Crystal, Symmetry, Method, Result
jarlite-type Na₂Sr₇Al₆F₃₄, -, r²SCAN, hole effective mass at 30 degrees from the direction perpendicular to the ab plane 11 m_0
C10H16Cl2N4O8, P-1, r2SCAN+rVV10, hole effective mass at 22° from [1−10] 4.4 m_0; m*h (∥ [110]) 7.3 m_0
Ba₃FeO₄, No. 167, r2SCAN+U, hole effective mass in the ab plane 3.0 m_0; c-axis hole effective mass 32 m_0
Ca₂ScTaN₄, No. 10, r²SCAN, hole mass along the b-axis 0.29 m_0; m* of holes at 6° from the normal to (100) 0.54 m_0; hole eff. mass (6° from c) 0.95 m_0
IrSbXeF₁₂, No. 9, r2SCAN+rVV10, hole eff. mass (a direction) 6.5 m_0
ordered FrBr₀.₈Cl₀.₂, No. 71, r2SCAN+rVV10, hole mass along the b-axis 0.86 m_0; hole eff. mass (a direction) 17 m_0; c-axis hole effective mass 27 m_0
CsLa(NH2)4, Cc, r²SCAN, hole mass along the b-axis 5.2 m_0; m* of holes at 14° from the normal to (100) 7.3 m_0; hole eff. mass (14° from c) 12 m_0
SrUO4, R-3m, r²SCAN, hole effective mass in the ab plane 1.5 m_0; c-axis hole effective mass 4.0 m_0